First-principles data

[r²SCAN with spin-orbit coupling in second variation] RaRu2O6 (space group P-31m, #162): r2SCAN magnetic anisotropy constant K = 2.66 MJ/m³, E_MCA per magnetic atom from r2SCAN = 1.156 meV, orbital contribution μL to the moment of the most magnetic atom in r²SCAN = -0.015 μ_B